Computed values

With WC+SOC, we obtain for PtCuTi [No. 194] a near-Fermi-level density of states (DOS, window half-width ≈ 0.2 eV) of 0.753 states/eV per atom.